Simulation summary

rev-vdW-DF2 run on CH3C(C)NC_ad on the CoAl(110) facet terminated by both Al and Co and already bearing AlCl at a surface density of 3.3 nm⁻², supercell area of 0.91 nm² finished: shortest bond from adsorbate C to surface Co = 1.86 Å, shortest bond from adsorbate C to surface Al = 2.25 Å, longest C-N bond length within the adsorbate = 1.38 Å, longest C-C bond length within the adsorbate = 1.49 Å, C-H bond length within the adsorbate = 1.10 Å